gas-phase reaction TiHI3 → TiI2 + HI | r2SCAN-D4//PBE0-D3(BJ) (remark: not checked against measurements) | reaction enthalpy at 298 K 229.4 kJ/mol
the gas-phase abstraction WO2Cl2 + CH3 → WO2Cl + CH3Cl | PBE0-D3(BJ)//ωB97X-D3(BJ) (remark: the same calculation in ωB97M-V missed its lab check on transition metals' reaction enthalpies; strong spin-orbit coupling is left out) | reaction enthalpy at 298 K 93.9 kJ/mol
gas-phase reaction AlH2(SiMe3) → AlH + SiHMe3 | ωB97M(2)//PBE0-D3(BJ) (remark: not checked against measurements) | reaction enthalpy at 298 K 87.0 kJ/mol
gas-phase reaction Zn(OiPr)2 + NH3 → Zn(NH2)(OiPr) + iPrOH | r2SCAN-D4//PBE0-D3(BJ) (remark: not checked against measurements) | reaction enthalpy at 298 K 22.7 kJ/mol
gas-phase reaction RhCp(cod) + H2 → RhH(cod) + CpH, cod: 1,5-cyclooctadiene | PBE0-D3(BJ) (remark: not checked against measurements) | reaction enthalpy at 298 K 202.8 kJ/mol | reaction entropy at 298 K and 1 bar 64 J/(mol K)
gas-phase reaction PtMe2(cod) + HF → PtMeF(cod) + CH4, cod: 1,5-cyclooctadiene | PBE0-D3(BJ) (remark: not checked against measurements) | reaction enthalpy at 298 K -44.2 kJ/mol | reaction entropy at 298 K and 1 bar 3 J/(mol K)
gas-phase reaction Al(N(CH3)2)Br2 → Al(CH3NCH2)Br2 + H | r2SCAN-D4//PBE0-D3(BJ) (remark: not checked against measurements) | reaction enthalpy at 298 K 363.8 kJ/mol
gas-phase reaction ScF3 + NH3 → ScF2(NH2) + HF | ωB97M-V//PBE0-D3(BJ) (remark: not checked against measurements) | reaction enthalpy at 298 K 115.2 kJ/mol | Gibbs energy of reaction at 298 K and 1 bar 115 kJ/mol | Gibbs energy of reaction at 500 K and 1 bar 113 kJ/mol | Gibbs energy of reaction at 700 K and 1 bar 111 kJ/mol
the gas-phase oxidative addition Ir(Me-amd)(CO)2 + HCl → IrH(Me-amd)Cl(CO)2, Me-amd: N,N'-dimethylacetamidinate | PBE0-D3(BJ)//ωB97X-D3(BJ) (remark: the same calculation in ωB97M-V missed its lab check on transition metals' reaction enthalpies; the path may end in a higher isomer of the product) | reaction enthalpy at 298 K -72.2 kJ/mol
the gas-phase reaction Ru(cyclo[CHCHCHCHN])(EtCp) + Si(OH)4 → Ru(OSi(OH)3)(EtCp) + cyclo[CHCHCHCHNH], second reactant: a molecular model of a silanol, in a model with no Si-H; surface modeled: silica | PBE0-D3(BJ)//ωB97X-D3(BJ) (remark: not checked against measurements; the new group bends back onto the metal, which a surface may not allow) | reaction enthalpy at 298 K 130.6 kJ/mol
the gas-phase reaction ZnCl(StBu) → ZnCl(SH) + Me2C=CH2 | PBE0-D3(BJ) (remark: not checked against measurements) | reaction enthalpy at 298 K 76.9 kJ/mol | reaction entropy at 298 K and 1 bar 177 J/(mol K)
gas-phase reaction Ge(NEt2)4 + NH3 → Ge(NH2)(NEt2)3 + HNEt2 | ωB97M-V//PBE0-D3(BJ) (remark: not checked against measurements) | reaction enthalpy at 298 K 1.4 kJ/mol | Gibbs energy of reaction at 298 K and 1 bar -13 kJ/mol | Gibbs energy of reaction at 500 K and 1 bar -24 kJ/mol | Gibbs energy of reaction at 700 K and 1 bar -35 kJ/mol
the gas-phase ligand exchange WCl6 + SiH(CH3)3 → WHCl5 + SiCl(CH3)3 | PW6B95-D3(BJ)//ωB97X-D3(BJ) (remark: not checked against measurements) | reaction enthalpy at 298 K -26.4 kJ/mol
the gas-phase silylation Ti(N(CH3)2)4 + SiH4 → Ti(N(CH3)2)3(SiH3) + HN(CH3)2 | r2SCAN-D4//ωB97X-D3(BJ) (remark: not checked against measurements) | reaction enthalpy at 298 K 82.6 kJ/mol
the gas-phase reaction Al(iPr-amd)(C2H5)2 → Al(CH3CH(CH3)NC(CH3)NCHCH3)(C2H5)2 + CH3, iPr-amd: N,N'-diisopropylacetamidinate | r2SCAN+rVV10//PBE0-D3(BJ) (remark: not checked against measurements) | reaction enthalpy at 298 K 283.1 kJ/mol
ligand-exchange pathway from TiBr$_4$ + SiH(CH$_3$)$_3$ to TiHBr$_3$ + SiBr(CH$_3$)$_3$ in the gas phase | PW6B95-D3(BJ)//ωB97X-D3(BJ) (remark: not checked against measurements) | reaction enthalpy at 298 K 68.3 kJ/mol
gas-phase reaction RhI3 + SiH4 → RhHI2 + SiH3I | ωB97M(2)//PBE0-D3(BJ) (remark: not checked against measurements; a ground state's spin is unsure) | reaction enthalpy at 298 K 1.4 kJ/mol
gas-phase reaction Se(vinyl)2 → SeH(vinyl) + C2H2 | CCSD(T)//PBE0-D3(BJ) (remark: not checked against measurements) | reaction enthalpy at 298 K 140.9 kJ/mol
protonolysis reaction NbF5 + (CH3)2NNH2 → Nb(CH3N(CH3)NH)F4 + HF in the gas phase | ωB97M-V//ωB97X-D3(BJ) (remark: this method missed its lab check on transition metals' reaction enthalpies) | reaction enthalpy at 298 K 11.7 kJ/mol | Gibbs energy of reaction at 100 °C and 1 bar 20.4 kJ/mol | Gibbs energy of reaction at 200 °C and 1 bar 22.9 kJ/mol | Gibbs energy of reaction at 300 °C and 1 bar 25.0 kJ/mol | Gibbs energy of reaction at 400 °C and 1 bar 27.1 kJ/mol
gas-phase reaction Mg(NEt2)2 → MgH(NEt2) + EtN=CHMe | ωB97M(2)//PBE0-D3(BJ) (remark: not checked against measurements) | reaction enthalpy at 298 K 128.3 kJ/mol
gas-phase reaction Ta((CH3)3CN)(N(CH3)2)3 → Ta(CH3C(CH3)N)(N(CH3)2)3 + CH3 | rev-vdW-DF2//PBE0-D3(BJ) (remark: not checked against measurements) | reaction enthalpy at 298 K 285.5 kJ/mol
gas-phase reaction AlH2(CH3CH(CH3)O) → AlH2(CH3CHO) + CH3 | optB88-vdW//PBE0-D3(BJ) (remark: not checked against measurements) | reaction enthalpy at 298 K 332.8 kJ/mol
the gas-phase ligand exchange MoO2Br2 + BH3 → MoH(O)2Br + BH2Br | r2SCAN-D4//ωB97X-D3(BJ) (remark: not checked against measurements) | reaction enthalpy at 298 K 51.6 kJ/mol
the gas-phase silylation Al(CH3)2Cl + Si2H6 → Al(SiH3)(CH3)Cl + SiH3CH3 | CCSD(T)//ωB97X-D3(BJ) (remark: not checked against measurements) | reaction enthalpy at 298 K 3.7 kJ/mol